Relaxed structures from a DFT study of these cases:
- an O vacancy with added S near the interface of Al2O3 on GaN(0001)
- an O vacancy near the interface of Al2O3 on GaN(0001)

They can include metastable forms and reference structures, such as a clean host or a free molecule. Learned potentials proposed many of the starting structures, and made any amorphous part.

A periodic cell (Al52Ga75H4N75O78S, charge +2), relaxed in HSE06:
285
Lattice="11.4785 0 0 -0.4415 11.47 0 -0.3313 -0.3754 23.6772" pbc="T T T"
N 5.58 3.259 -0.002
N 8.728 2.466 0.136
N 2.517 4.035 0.105
N 10.944 4.802 0.124
N 7.843 5.508 0.058
N 0.785 10.108 0.067
N 0.324 1.705 0.213
N 4.726 6.287 0.178
N 6.939 8.567 0.162
N 3.876 9.374 0.193
N 6.522 0.183 0.253
N 1.662 7.081 0.277
N 10.028 7.849 0.316
N 9.144 10.904 0.311
Ga 5.146 1.5 0.692
Ga 2.142 2.221 0.72
Ga 7.343 3.748 0.698
Ga 10.463 3.028 0.784
Ga 4.301 4.489 0.773
Ga 1.204 5.262 0.822
Ga 9.564 6.014 0.813
Ga 6.534 6.762 0.786
Ga 3.457 7.585 0.841
Ga 5.642 9.839 0.837
Ga 2.532 10.647 0.766
Ga 10.954 11.358 0.826
Ga 8.282 0.742 0.873
Ga 0.324 8.374 0.86
Ga 8.662 9.096 0.902
N 5.165 1.452 2.682
N 2.092 2.215 2.691
N 10.483 2.984 2.736
N 7.377 3.738 2.696
N 4.29 4.503 2.735
N 6.507 6.793 2.749
N 2.523 10.632 2.728
N 8.267 0.699 2.799
N 1.205 5.274 2.766
N 9.589 6.022 2.766
N 3.416 7.57 2.78
N 0.33 8.339 2.794
N 8.697 9.097 2.824
N 5.623 9.859 2.777
N 10.934 11.386 2.764
Ga 5.62 3.225 3.346
Ga 6.485 0.19 3.376
Ga 3.41 0.948 3.353
Ga 0.333 1.71 3.373
Ga 8.709 2.493 3.381
Ga 2.529 3.987 3.372
Ga 10.918 4.758 3.4
Ga 7.82 5.508 3.377
Ga 4.742 6.282 3.38
Ga 1.65 7.052 3.413
Ga 10.031 7.808 3.403
Ga 6.932 8.572 3.417
Ga 3.847 9.364 3.389
Ga 0.774 10.122 3.414
Ga 9.158 10.888 3.41
N 6.492 0.177 5.331
N 3.396 0.937 5.317
N 0.322 1.696 5.335
N 8.719 2.472 5.342
N 5.618 3.225 5.313
N 2.519 3.984 5.336
N 7.822 5.517 5.339
N 4.734 6.29 5.346
N 3.84 9.353 5.349
N 10.914 4.75 5.357
N 1.637 7.042 5.37
N 10.026 7.803 5.359
N 6.937 8.58 5.367
N 0.756 10.107 5.358
N 9.16 10.873 5.361
Ga 5.16 1.444 5.946
Ga 4.289 4.495 5.94
Ga 11.363 -0.083 5.994
Ga 8.268 0.68 5.954
Ga 2.078 2.204 5.979
Ga 10.485 2.966 5.992
Ga 7.382 3.734 5.958
Ga 1.196 5.251 5.988
Ga 9.586 6.018 5.985
Ga 6.507 6.792 5.973
Ga 3.404 7.564 5.967
Ga 0.306 8.325 5.982
Ga 8.712 9.087 5.986
Ga 5.612 9.864 5.961
Ga 2.513 10.63 5.973
N 8.274 0.662 7.907
N 5.146 1.436 7.899
N 2.069 2.202 7.949
N 7.385 3.725 7.916
N 4.287 4.499 7.902
N 6.511 6.8 7.944
N 3.39 7.563 7.947
N 0.29 8.313 7.94
N 5.608 9.864 7.922
N 2.493 10.623 7.932
N -0.107 -0.101 7.956
N 10.496 2.951 7.964
N 1.186 5.238 7.966
N 9.581 6.004 7.951
N 8.713 9.078 7.952
Ga 6.5 0.194 8.518
Ga 8.714 2.439 8.534
Ga 5.612 3.212 8.501
Ga 4.739 6.279 8.493
Ga 1.598 7.038 8.527
Ga 6.938 8.604 8.546
Ga 3.834 9.377 8.514
Ga 3.388 0.928 8.567
Ga 0.324 1.66 8.623
Ga 2.54 3.974 8.562
Ga 10.889 4.739 8.611
Ga 7.819 5.499 8.57
Ga 10.017 7.78 8.594
Ga 0.747 10.075 8.608
Ga 9.163 10.87 8.571
N 5.608 3.212 10.442
N 6.486 0.229 10.46
N 3.366 0.92 10.531
N 8.722 2.432 10.47
N 2.586 3.977 10.545
N 4.734 6.309 10.478
N 1.588 7.022 10.509
N 6.92 8.642 10.536
N 3.813 9.379 10.485
N 9.181 10.861 10.52
N 0.328 1.619 10.629
N 10.876 4.738 10.619
N 7.772 5.492 10.555
N 9.996 7.742 10.557
N 0.753 10.004 10.584
Ga 3.352 7.577 10.862
Ga 6.497 6.843 11.044
Ga 5.138 1.46 11.087
Ga 10.451 2.904 11.124
Ga 7.368 3.661 11.083
Ga 4.372 4.512 11.085
Ga 1.224 5.228 11.086
Ga 8.727 9.105 11.113
Ga 5.575 9.954 11.056
Ga 8.264 0.655 11.172
Ga 2.091 2.206 11.209
Ga 2.476 10.618 11.192
Ga 9.504 6.002 11.291
Ga 0.258 8.232 11.256
Ga -0.558 11.265 11.28
H 8.318 0.554 12.71
O 7.342 3.142 12.879
O 5.146 4.604 12.893
O 1.31 5.15 12.94
O 5.268 10.302 12.88
O 4.855 1.653 12.951
O 6.44 7.197 13.001
O 8.909 8.958 12.959
O 1.828 2.513 13.063
O 10.407 2.958 13.053
O 8.936 6.102 13.133
O -0.355 10.715 13.101
O 2.471 10.903 13.063
S 3.657 7.508 13.185
O 0.088 7.861 13.159
Al 0.487 3.683 13.706
Al 5.659 3.061 13.777
Al 5.29 6.066 13.8
Al 8.129 7.605 13.756
Al 4.477 -0.009 13.872
Al 8.776 2.843 13.882
Al 5.335 9 14.009
Al 10.484 9.191 14.048
Al 0.834 6.48 14.071
Al 1.065 11.113 14.248
O 2.562 7.192 14.301
Al 2.738 2.479 14.601
O -0.401 5.111 14.57
O 8.693 1.306 14.792
Al 9.385 5.688 14.901
O 6.856 8.64 14.929
O 4.132 3.524 14.953
O 5.615 0.546 15.106
O 3.155 0.815 15.134
O 9.551 7.635 15.066
O 4.209 9.651 15.128
O 0.478 0.804 15.197
O 8.898 4.008 15.157
O 0.695 9.638 15.207
O 6.641 2.965 15.293
O 9.441 10.238 15.267
Al 10.194 0.498 15.382
O 1.259 3.263 15.379
O 4.873 6.532 15.456
O 7.453 5.974 15.592
Al 7.108 1.184 15.696
O 1.207 6.25 15.913
Al 7.977 9.63 16.018
Al 2.96 6.617 16.137
Al 7.463 4.226 16.303
Al 0.108 4.919 16.335
Al 6.466 7.315 16.294
Al 4.592 0.923 16.572
O 7.277 11.077 16.641
Al 0.623 1.992 16.683
Al 4.399 4.008 16.679
O 10.352 1.476 16.835
O 10.044 5.814 16.756
Al 1.024 9.138 16.843
Al 4.042 9.303 16.809
O 2.615 8.232 16.862
Al 9.629 7.512 17.025
O 7.968 8.204 17.085
O 6.232 1.481 17.299
O 3.86 2.425 17.291
O 3.266 5.267 17.301
O 5.967 4.544 17.397
O 5.311 8.152 17.415
O 10.836 8.77 17.405
O 0.038 3.598 17.523
O 3.987 10.883 17.578
O 8.579 3.897 17.752
Al 9.621 2.513 18.031
O 1.561 1.41 18.093
Al 7.195 0.382 18.168
O 1.522 9.887 18.44
O 8.551 1.241 18.773
Al 9.071 5.303 18.8
O 9.648 7.067 18.897
Al 3.342 2.377 18.991
Al 10.346 9.415 19.027
Al 5.034 7.726 19.141
Al 1.571 0.024 19.208
Al 5.878 4.656 19.239
O -0.609 11.097 19.246
O 2.159 3.729 19.299
Al 2.898 5.382 19.277
O 1.587 6.669 19.311
O 8.717 10.105 19.299
O 5.947 10.808 19.326
Al 0.351 3.51 19.407
O 4.62 6.04 19.38
O 3.707 8.875 19.424
O 10.622 2.227 19.499
O 10.698 4.929 19.537
Al 4.12 10.721 19.462
Al 1.887 8.471 19.616
Al 9.901 0.566 19.707
O 3.384 0.657 19.652
O 4.824 3.28 19.695
O 7.528 5.172 19.75
Al -0.252 6.672 19.817
Al 7.167 9.673 19.883
O 6.499 8.103 19.954
O 0.043 8.502 20.022
O 1.561 -0.266 21.137
O 0.563 3.65 21.319
O 3.006 5.202 21.273
O 9.33 0.644 21.42
O 6.726 2.113 21.372
O 1.988 8.657 21.438
O 3.946 10.646 21.36
O 5.774 4.807 21.54
O 3.395 2.333 21.577
Al 5.235 2.965 21.594
O 8.958 3.865 21.606
O 10.765 6.355 21.561
O 7.29 9.748 21.642
Al 3.134 0.501 21.709
Al 7.585 5.136 21.697
O 8.015 6.93 21.741
O 4.8 7.669 21.718
O 10.049 9.289 21.776
Al 0.459 9.625 21.81
Al 8.336 2.151 21.932
Al 2.244 3.701 21.897
Al 10.61 4.537 21.907
Al 6.624 8.079 21.911
Al 4.439 5.922 21.995
Al 3.614 9.014 22.018
Al 9.617 7.551 22.174
Al 8.782 10.497 22.176
H 6.227 -0.217 22.911
H -0.028 1.309 22.872
H 1.324 6.73 22.936
N 3.073 0.535 23.671

A periodic cell (Al52Ga75H4N75O78S, charge +1, net moment 1 μB), relaxed in HSE06:
285
Lattice="11.4785 0 0 -0.4415 11.47 0 -0.3313 -0.3754 23.6772" pbc="T T T"
N 7.857 5.502 0.04
N 0.795 10.096 0.043
N 8.735 2.461 0.118
N 2.521 4.011 0.087
N 10.952 4.79 0.133
N 6.533 0.177 0.241
N 0.332 1.694 0.2
N 4.748 6.272 0.163
N 6.957 8.562 0.158
N 3.901 9.369 0.194
N 1.679 7.067 0.258
N 10.043 7.839 0.29
N 9.156 10.899 0.285
Ga 5.155 1.49 0.678
Ga 2.152 2.199 0.707
Ga 7.349 3.743 0.678
Ga 4.309 4.474 0.75
Ga 2.542 10.633 0.75
Ga 10.468 3.012 0.777
Ga 1.221 5.248 0.809
Ga 9.57 6.011 0.801
Ga 6.552 6.756 0.773
Ga 3.477 7.575 0.819
Ga 0.338 8.363 0.835
Ga 5.663 9.834 0.835
Ga 10.963 11.344 0.805
Ga 8.294 0.735 0.855
Ga 8.682 9.092 0.882
N 5.171 1.445 2.668
N 2.097 2.202 2.677
N 10.484 2.972 2.727
N 7.381 3.731 2.679
N 4.294 4.492 2.713
N 1.212 5.263 2.749
N 9.593 6.018 2.75
N 6.516 6.789 2.733
N 2.528 10.624 2.713
N 10.937 11.377 2.745
N 8.272 0.694 2.782
N 3.423 7.564 2.757
N 0.337 8.333 2.77
N 8.706 9.095 2.805
N 5.633 9.857 2.769
Ga 3.418 0.938 3.344
Ga 5.625 3.217 3.334
Ga 6.491 0.188 3.37
Ga 0.337 1.699 3.36
Ga 8.708 2.485 3.375
Ga 2.536 3.975 3.356
Ga 10.921 4.751 3.38
Ga 7.823 5.499 3.361
Ga 4.748 6.273 3.357
Ga 1.656 7.045 3.389
Ga 10.038 7.804 3.383
Ga 6.94 8.57 3.404
Ga 3.854 9.358 3.372
Ga 0.78 10.115 3.397
Ga 9.161 10.886 3.4
N 6.491 0.178 5.322
N 3.402 0.932 5.306
N 0.321 1.689 5.32
N 8.709 2.464 5.335
N 5.619 3.217 5.3
N 2.519 3.974 5.316
N 10.908 4.743 5.332
N 7.819 5.51 5.317
N 4.734 6.283 5.314
N 1.634 7.037 5.338
N 10.026 7.802 5.334
N 6.937 8.584 5.349
N 3.841 9.352 5.328
N 0.757 10.105 5.339
N 9.153 10.877 5.351
Ga 4.291 4.491 5.921
Ga 6.504 6.792 5.948
Ga 3.404 7.56 5.939
Ga 11.36 -0.09 5.985
Ga 8.256 0.675 5.968
Ga 5.162 1.442 5.953
Ga 2.079 2.193 5.969
Ga 10.479 2.958 5.971
Ga 7.378 3.733 5.958
Ga 1.192 5.245 5.959
Ga 9.581 6.018 5.96
Ga 0.306 8.321 5.961
Ga 8.713 9.087 5.973
Ga 5.61 9.868 5.958
Ga 2.515 10.626 5.964
N 11.362 -0.109 7.943
N 8.246 0.659 7.93
N 5.143 1.441 7.909
N 2.065 2.187 7.936
N 10.479 2.941 7.934
N 7.375 3.732 7.918
N 4.285 4.497 7.873
N 1.171 5.229 7.924
N 9.566 6.011 7.916
N 6.504 6.81 7.899
N 3.382 7.561 7.897
N 0.289 8.313 7.91
N 8.715 9.082 7.926
N 5.598 9.881 7.914
N 2.493 10.623 7.918
Ga 8.704 2.44 8.537
Ga 5.599 3.219 8.515
Ga 2.535 3.973 8.519
Ga 4.734 6.288 8.465
Ga 1.599 7.032 8.492
Ga 6.934 8.611 8.525
Ga 3.827 9.362 8.504
Ga 6.469 0.196 8.585
Ga 3.392 0.92 8.577
Ga 0.308 1.655 8.604
Ga 10.863 4.735 8.566
Ga 7.803 5.526 8.56
Ga 10.017 7.782 8.572
Ga 0.749 10.07 8.595
Ga 9.152 10.868 8.573
N 4.729 6.316 10.407
N 1.579 6.992 10.444
N 3.365 0.912 10.548
N 8.709 2.439 10.478
N 5.592 3.238 10.463
N 2.568 3.973 10.484
N 7.755 5.534 10.534
N 10.007 7.747 10.528
N 6.929 8.661 10.467
N 3.808 9.367 10.457
N 9.167 10.871 10.524
N 6.422 0.246 10.562
N 0.3 1.613 10.6
N 10.826 4.73 10.552
N 0.763 9.998 10.565
Ga 3.36 7.54 10.893
Ga 7.372 3.708 11.033
Ga 1.173 5.198 10.979
Ga 2.069 2.204 11.139
Ga 10.449 2.914 11.13
Ga 4.337 4.556 11.065
Ga 6.449 6.873 11.093
Ga 8.72 9.098 11.094
Ga 5.572 9.904 11.101
Ga 8.243 0.662 11.184
Ga 5.071 1.532 11.206
Ga 0.28 8.213 11.223
Ga 2.492 10.595 11.202
Ga 9.488 6.017 11.268
Ga -0.556 11.247 11.271
H 8.311 0.618 12.725
O 1.132 5.016 12.825
O 7.355 3.311 12.864
O 4.896 4.833 12.873
O 6.489 7.403 12.868
O 9.004 8.939 12.926
O 5.229 9.964 12.922
O 4.618 2.112 13.047
O 1.852 2.429 12.972
O 10.442 2.993 13.076
O 8.982 6.121 13.14
O 0.126 7.792 13.129
S 3.187 7.888 13.092
O -0.295 10.659 13.067
O 2.527 10.848 13.095
Al 5.721 3.362 13.716
Al 8.09 7.64 13.67
Al 0.589 3.546 13.768
Al 8.797 2.901 13.875
Al 0.836 6.362 13.916
Al 5.355 8.423 13.965
Al 10.515 9.148 14.057
Al 4.101 10.922 14.051
Al 4.124 5.655 14.246
Al 1.073 11.064 14.245
Al 3.032 2.359 14.325
O 8.708 1.351 14.763
O -0.264 5.234 14.834
O 2.446 6.158 14.789
Al 9.352 5.747 14.921
O 6.975 8.609 14.896
O 5.632 0.505 14.964
O 4.15 3.924 15.001
O 5.084 6.841 15.108
O 9.633 7.634 15.106
O 4.346 9.489 15.117
O 3.22 0.742 15.159
O 0.486 0.755 15.156
O 6.631 3.009 15.244
O 8.966 4.033 15.163
O 0.701 9.57 15.2
O 9.457 10.254 15.207
O 1.511 3.095 15.277
Al 10.204 0.503 15.367
Al 7.092 1.186 15.592
O 7.53 5.952 15.663
Al 7.997 9.638 15.957
Al 6.528 7.317 16.203
Al 7.482 4.235 16.304
Al 4.592 0.869 16.493
Al 0.733 2.01 16.584
Al -0.138 5.121 16.639
Al 2.426 6.537 16.55
O 7.3 11.096 16.563
O 10.42 1.498 16.796
Al 4.382 4.025 16.789
O 2.609 8.251 16.841
Al 4.094 9.196 16.789
O 9.736 5.831 16.94
O 0.735 6.596 16.862
Al 0.961 9.066 16.87
Al 9.626 7.612 17.051
O 7.977 8.275 17.104
O 6.22 1.454 17.199
O 3.88 2.404 17.231
O 5.958 4.567 17.414
O 3.238 5.261 17.441
O 5.343 8.047 17.402
O 10.749 8.933 17.43
O 0.111 3.601 17.459
O 4.025 10.819 17.509
O 8.548 3.822 17.762
Al 9.609 2.462 17.994
Al 7.195 0.367 18.081
O 1.597 1.413 18.085
O 1.547 9.858 18.447
O 8.556 1.193 18.725
Al 9.08 5.358 18.701
Al 3.293 2.323 18.916
O 9.706 7.208 18.982
Al 5.079 7.694 19.122
Al 10.306 9.362 19.111
Al 1.57 -0.007 19.187
O 2.16 3.691 19.343
Al 5.906 4.652 19.257
O 5.95 10.823 19.274
O -0.601 11.07 19.288
Al 0.345 3.506 19.363
O 10.745 4.98 19.401
Al 2.939 5.336 19.407
O 1.684 6.667 19.447
O 3.755 8.856 19.402
O 8.714 10.143 19.382
Al 4.132 10.699 19.403
O 10.612 2.228 19.464
O 4.654 6.028 19.457
O 3.408 0.627 19.613
Al 1.945 8.475 19.644
Al 9.899 0.542 19.691
O 4.801 3.281 19.66
O 7.565 5.205 19.717
Al -0.193 6.683 19.811
Al 7.146 9.704 19.889
O 6.516 8.12 19.962
O 0.114 8.518 20.07
O 1.593 -0.276 21.128
O 6.738 2.112 21.341
O 0.548 3.654 21.3
O 3.046 5.147 21.313
O 3.987 10.638 21.336
O 9.34 0.656 21.413
O 5.812 4.781 21.509
O 10.773 6.32 21.543
O 2.045 8.667 21.461
O 3.412 2.298 21.575
Al 5.235 2.944 21.56
O 8.978 3.863 21.589
Al 3.163 0.474 21.688
Al 7.616 5.138 21.663
O 8.023 6.931 21.736
O 4.829 7.66 21.734
O 10.045 9.277 21.748
O 7.262 9.773 21.654
Al 0.486 9.608 21.776
Al 8.346 2.149 21.913
Al 2.24 3.651 21.877
Al 10.618 4.524 21.933
Al 6.64 8.085 21.905
Al 4.485 5.908 21.98
Al 3.663 9.019 22.023
Al 9.633 7.537 22.142
Al 8.784 10.496 22.145
H 6.239 -0.231 22.9
H -0.025 1.298 22.859
H 1.344 6.713 22.917
N 3.087 0.517 23.659
N 5.259 2.872 23.654

A periodic cell (Al52Ga75H4N75O78S), relaxed in HSE06:
285
Lattice="11.4785 0 0 -0.4415 11.47 0 -0.3313 -0.3754 23.6772" pbc="T T T"
N 7.873 5.508 0.042
N 0.805 10.102 0.04
N 8.748 2.465 0.112
N 2.533 4.01 0.09
N 10.963 4.797 0.124
N 6.548 0.182 0.237
N 0.344 1.699 0.196
N 4.764 6.276 0.161
N 6.974 8.566 0.155
N 3.915 9.375 0.191
N 1.694 7.071 0.25
N 10.06 7.844 0.275
N 9.17 10.901 0.277
Ga 5.168 1.495 0.678
Ga 2.166 2.201 0.709
Ga 7.364 3.748 0.675
Ga 4.322 4.48 0.746
Ga 2.555 10.637 0.746
Ga 8.309 0.739 0.849
Ga 10.481 3.02 0.769
Ga 1.232 5.251 0.8
Ga 9.586 6.018 0.795
Ga 6.566 6.76 0.77
Ga 3.492 7.58 0.811
Ga 0.352 8.368 0.827
Ga 5.679 9.839 0.829
Ga 10.975 11.35 0.8
Ga 8.699 9.094 0.874
N 5.185 1.452 2.666
N 2.111 2.208 2.676
N 10.499 2.981 2.72
N 7.396 3.738 2.676
N 4.308 4.499 2.71
N 1.226 5.271 2.741
N 9.61 6.026 2.744
N 6.531 6.796 2.729
N 3.438 7.572 2.749
N 2.541 10.633 2.708
N 10.951 11.386 2.74
N 8.288 0.701 2.776
N 0.351 8.341 2.762
N 8.723 9.102 2.798
N 5.649 9.866 2.763
Ga 3.433 0.946 3.343
Ga 5.64 3.225 3.332
Ga 6.507 0.197 3.367
Ga 0.351 1.708 3.36
Ga 8.724 2.493 3.373
Ga 2.549 3.984 3.353
Ga 10.936 4.759 3.378
Ga 7.839 5.507 3.358
Ga 4.762 6.281 3.352
Ga 1.671 7.053 3.383
Ga 10.053 7.812 3.381
Ga 6.957 8.578 3.399
Ga 3.869 9.366 3.367
Ga 0.793 10.124 3.393
Ga 9.176 10.893 3.398
N 6.507 0.192 5.316
N 3.417 0.945 5.302
N 0.336 1.7 5.318
N 8.726 2.475 5.332
N 5.635 3.228 5.295
N 2.533 3.985 5.309
N 10.924 4.753 5.328
N 7.836 5.52 5.311
N 4.749 6.294 5.306
N 1.649 7.048 5.329
N 10.041 7.813 5.328
N 6.954 8.595 5.34
N 3.857 9.366 5.318
N 0.771 10.118 5.332
N 9.169 10.888 5.347
Ga 4.305 4.501 5.919
Ga 6.52 6.803 5.943
Ga 3.419 7.573 5.934
Ga 11.376 -0.078 5.988
Ga 8.272 0.687 5.971
Ga 5.177 1.453 5.955
Ga 2.094 2.206 5.973
Ga 10.495 2.97 5.976
Ga 7.393 3.744 5.958
Ga 1.209 5.256 5.96
Ga 9.597 6.029 5.962
Ga 0.322 8.333 5.959
Ga 8.728 9.097 5.972
Ga 5.626 9.88 5.953
Ga 2.529 10.639 5.962
N -0.101 -0.093 7.943
N 8.263 0.674 7.928
N 5.158 1.454 7.907
N 2.08 2.202 7.936
N 10.497 2.956 7.937
N 7.39 3.745 7.913
N 4.298 4.508 7.863
N 1.188 5.244 7.918
N 9.585 6.024 7.914
N 6.521 6.823 7.888
N 3.399 7.579 7.881
N 0.304 8.329 7.901
N 8.732 9.096 7.922
N 5.618 9.897 7.899
N 2.506 10.642 7.907
Ga 8.719 2.457 8.542
Ga 5.612 3.235 8.521
Ga 2.551 3.988 8.53
Ga 4.747 6.301 8.458
Ga 1.617 7.05 8.492
Ga 6.947 8.625 8.522
Ga 3.845 9.382 8.5
Ga 6.484 0.208 8.588
Ga 3.405 0.934 8.585
Ga 0.326 1.671 8.616
Ga 10.884 4.752 8.575
Ga 7.819 5.538 8.56
Ga 10.036 7.797 8.575
Ga 0.767 10.083 8.597
Ga 9.168 10.881 8.576
N 4.744 6.328 10.381
N 1.594 7.018 10.428
N 3.828 9.394 10.426
N 8.726 2.459 10.479
N 5.604 3.256 10.461
N 2.582 3.991 10.489
N 7.774 5.547 10.527
N 10.024 7.765 10.527
N 6.942 8.674 10.458
N 9.181 10.883 10.524
N 6.441 0.26 10.559
N 3.376 0.929 10.551
N 0.317 1.63 10.61
N 10.849 4.75 10.556
N 0.779 10.013 10.563
Ga 3.389 7.579 10.903
Ga 7.38 3.724 11.041
Ga 1.201 5.23 10.995
Ga 10.466 2.935 11.139
Ga 4.352 4.583 11.086
Ga 6.454 6.881 11.074
Ga 8.728 9.108 11.093
Ga 5.579 9.915 11.104
Ga 8.257 0.678 11.181
Ga 5.088 1.546 11.216
Ga 2.088 2.225 11.163
Ga 0.302 8.225 11.235
Ga 2.515 10.599 11.2
Ga 9.505 6.036 11.27
Ga -0.54 11.257 11.275
H 8.339 0.643 12.721
O 1.152 5.038 12.836
O 6.467 7.395 12.847
O 7.358 3.327 12.869
O 4.881 4.812 12.893
O 8.984 8.935 12.925
O 5.249 9.967 12.922
O 4.654 2.084 13.038
O 1.861 2.467 12.995
O 10.447 3.019 13.081
O 8.973 6.136 13.128
S 3.193 7.595 13.067
O 0.124 7.811 13.136
O -0.294 10.655 13.068
O 2.528 10.846 13.09
Al 5.701 3.374 13.724
Al 8.05 7.639 13.658
Al 0.585 3.599 13.79
Al 8.796 2.909 13.876
Al 0.987 6.426 13.915
Al 5.277 8.38 13.928
Al 10.504 9.131 14.047
Al 4.109 10.893 14.024
Al 4.008 5.72 14.206
Al 1.081 11.068 14.245
Al 3.011 2.386 14.371
O 8.703 1.355 14.762
O -0.245 5.301 14.84
Al 9.376 5.768 14.893
O 6.94 8.599 14.883
O 5.614 0.476 14.973
O 4.127 3.879 14.996
O 2.364 5.985 15.027
O 0.465 0.745 15.148
O 5.071 6.815 15.113
O 9.639 7.643 15.112
O 4.275 9.451 15.089
O 3.187 0.756 15.173
O 6.644 3.006 15.242
O 8.998 4.042 15.161
O 0.722 9.588 15.221
O 9.442 10.236 15.194
O 1.46 3.09 15.309
Al 10.185 0.482 15.362
Al 7.075 1.182 15.582
O 7.533 5.952 15.627
Al 7.975 9.62 15.938
Al 6.5 7.296 16.171
Al 7.501 4.244 16.288
Al 4.572 0.845 16.485
Al 0.703 1.973 16.582
Al -0.178 5.078 16.634
O 7.301 11.09 16.551
Al 2.349 6.458 16.703
O 10.404 1.428 16.82
Al 4.384 4.019 16.776
Al 4.053 9.148 16.761
O 9.702 5.825 16.945
O 2.555 8.202 16.895
Al 0.968 9.131 16.896
Al 9.626 7.61 17.044
O 0.686 6.47 17.139
O 7.969 8.266 17.095
O 6.202 1.435 17.194
O 3.881 2.395 17.236
O 5.967 4.569 17.401
O 5.325 8.034 17.396
O 10.758 8.932 17.433
O 0.017 3.546 17.473
O 3.271 5.218 17.544
O 4.006 10.781 17.49
O 8.544 3.808 17.762
Al 9.635 2.463 17.99
Al 7.201 0.366 18.067
O 1.586 1.403 18.086
O 1.567 9.879 18.472
O 8.552 1.195 18.726
Al 9.081 5.353 18.695
Al 3.289 2.32 18.909
O 9.715 7.213 18.988
Al 5.089 7.691 19.117
Al 10.302 9.332 19.12
Al 1.564 0 19.206
Al 5.917 4.653 19.236
O 5.947 10.821 19.259
O -0.6 11.046 19.311
Al 0.333 3.485 19.38
O 2.145 3.663 19.373
O 10.731 4.957 19.43
Al 2.976 5.299 19.444
O 3.767 8.848 19.423
O 8.713 10.137 19.376
Al 4.127 10.691 19.379
O 10.61 2.203 19.486
O 4.688 6.031 19.507
O 1.744 6.65 19.524
O 3.416 0.63 19.61
Al 9.892 0.524 19.68
O 4.795 3.3 19.663
O 7.569 5.203 19.716
Al 1.964 8.463 19.654
Al -0.157 6.664 19.767
Al 7.142 9.71 19.883
O 6.523 8.122 19.961
O 0.137 8.501 20.056
O 1.6 -0.259 21.139
O 6.742 2.108 21.341
O 0.551 3.637 21.318
O 3.076 5.115 21.334
O 4 10.644 21.332
O 9.338 0.65 21.409
O 5.834 4.772 21.533
O 10.798 6.322 21.528
O 2.054 8.686 21.47
O 3.431 2.291 21.584
Al 5.244 2.95 21.56
O 8.982 3.863 21.59
O 7.268 9.774 21.649
Al 3.181 0.474 21.686
Al 7.627 5.138 21.66
O 8.038 6.931 21.732
O 4.844 7.665 21.747
O 10.059 9.277 21.731
Al 0.497 9.616 21.77
Al 8.353 2.147 21.904
Al 2.247 3.633 21.88
Al 10.626 4.533 21.917
Al 6.653 8.086 21.9
Al 4.509 5.907 21.972
Al 3.678 9.026 22.016
Al 9.655 7.532 22.122
Al 8.794 10.493 22.136
H 6.251 -0.224 22.896
H -0.008 1.305 22.855
H 1.355 6.718 22.909
N 3.102 0.52 23.661
N 5.272 2.875 23.658
